First-principles data

formula	system	theory	remark	initial-state chemical shift of the In 1s binding energy from its mean in the defect-free film [eV]	change in the atom's initial-state In 1s binding energy on introducing the defect [eV]
amorphous InGaZnO_x (In/Ga/Zn molar ratio 1/1/4)	In atom (bonded to 5 O; to 6 O without the defect; 2.59 Å from the defect) at interstitial H (charge +1; as a hydroxyl; nearest metals Ga at 2.4 Å, Zn at 2.6 Å, In at 2.6 Å, Ga at 3.1 Å and Ga at 3.5 Å)	r2SCAN	not checked against measurements; a learned potential made the glass; without the cell's charged background, about 0.2 eV higher per unit of positive charge; with the core hole its sign may differ	0.49	0.47